Computed values

crystal	symmetry	system	theory	net magnetic moment μ [μ_B/atom]
CoNi	R-3m	(10-10) surface, 3.5 Å film	GGA-PBEsol	1.28